{"compound": "adsorbate-free Ru (0001) facet", "system": "surface Ru atom (bonded to 9 Ru, and to O of the adsorbate; 0.1 Å above the adsorbate-free surface's top heavy atom; one of 2 alike) beside the adsorbed product of the step MoO2Cl2 → MoO2Cl* + Cl*, adsorbed at an areal density of 0.99/nm²", "method": "PBEsol ΔSCF on r2SCAN+rVV10 geometries", "remark": "its lab check passed, but had no case like this; the product may have lower forms", "BE(Ru 3d5/2) relative to the Fermi edge with single-line experimental calibration [eV]": 279.92, "XPS chemical shift of Ru 3d5/2 from the substrate component [eV]": -0.07}